First-principles data

hybrid DFT (HSE06) gives the (110) surface of Ga4Sb3As (space group I-42m) (ending in Ga2SbAs over Ga, from the bulk band edges) an electron affinity of 3.98 eV.
r2SCAN+U gives the (001) surface plane of triclinic MgV4O10 (magnesium vanadium oxide) (space group P-1) (top layer O, then V, from the bulk band edges) an electron affinity of 6.81 eV.
hybrid DFT (HSE06) predicts that green phase CuY2BaO5(001) surface (top layer Ba, then O, from the bulk band edges) has an electron affinity of 1.07 eV.
r2SCAN+rVV10 gives monoclinic Au2Tl2P2Se6(010) surface (space group C2/m) (top layer 2 Se (out of AuSe2), then Au (out of AuSe2) and Tl2P2Se2, from the bulk band edges) an electron affinity of 4.40 eV.
hybrid DFT (HSE06) predicts that the (101) surface plane of orthorhombic Ba3Sb4 (barium antimonide) (space group Fdd2) (top layer Sb, then Sb and Ba, from the bulk band edges) has an electron affinity of 3.05 eV.
DFT (r2SCAN) gives the (110) surface of RhAsO4 (space group I41md) (ending in 2 O over RhAs, from the bulk band edges) an electron affinity of 6.19 eV.
hybrid DFT (HSE06) gives the (110) surface of CaSb2F8 (space group C2/m) (ending in F over F and Sb, from the bulk band edges) an electron affinity of 1.17 eV.
hybrid DFT (HSE06) gives monoclinic C4H6DyFO6(001) surface (space group C2/m) (top layer a half-occupied layer of F, then 2 H, from the bulk band edges) (remark: 4f levels left out) an electron affinity of 2.13 eV.